Calculated properties

Sc<sub>2</sub>CoSi<sub>2</sub> (space group P4/mbm, no. 127) by PBEsol+DMFT → largest persistent d-electron local moment in the paramagnet 0.264 μ_B, instantaneous d-shell moment (maximum over sites) 1.418 μ_B, mass enhancement factor 1.215
CsLiZrF6 (space group P312), neutral O interstitial, 27-atom cell, from the pure elements by SCAN (remark: doubtful: it includes the strain energy of another functional's geometry) → E<sub>f</sub> 2.3 eV
Bi<sub>2</sub>STeI<sub>2</sub>, Br substitutional on I (Br<sub>I</sub>) (site 2 of 2) in a sheet, 1 in 12 by hybrid DFT (HSE06) (remark: doubtful) → electron affinity (EA) 4.7 eV
ZrWN (space group P4/nmm), neutral N vacancy, 24-atom cell by DFT-PBEsol → electronic DOS in a window of about ±0.4 eV centered on the Fermi energy 0.813 states/eV per atom
Zr<sub>4</sub>C<sub>3</sub>O (space group Cmmm, no. 65) by DFT (r2SCAN) → cell parameter a 6.645 Å, unit-cell edge length b 9.349 Å, cell parameter along the c axis 3.305 Å
Rh<sub>8</sub>Pt (space group I4/mmm, no. 139), (1 0 0) slab, 8.1 Å film by HSE12s → work function φ 4.2 eV
Nb<sub>4</sub>SeS (space group Imma, no. 74) by GFN1-xTB (tight binding) (remark: doubtful: it relaxed to a cell whose proportions differ from the given one's by over 8%) → volume per atom 17 Å³/atom
Ca2AuO2Br (space group R-3m), (11-20) surface, 3.8 Å film by r2SCAN+D4 → E<sub>vac</sub> − E<sub>VBM</sub> 4.5 eV
AuCu<sub>4</sub>In (space group F-43m, no. 216), Pb substitutional on In (Pb<sub>In</sub>), 1 in 4 by DFT (r2SCAN) → substitution energy 0.8 eV
NbTi<sub>2</sub>SnS<sub>8</sub> (space group C2, no. 5) by r2SCAN+D3(BJ) → electronic DOS in a window of about ±0.4 eV centered on the Fermi energy 0.330 states/eV per atom
V6WO12 (space group R-3) by hybrid DFT (HSE06) (remark: doubtful) → calculated band gap E<sub>g</sub> 1.4 eV
TmPtSb (space group F-43m, no. 216), (1 1 0) slab, 4.6 Å film by DFT-PBEsol → total magnetic moment per atom 0.5 μ_B/atom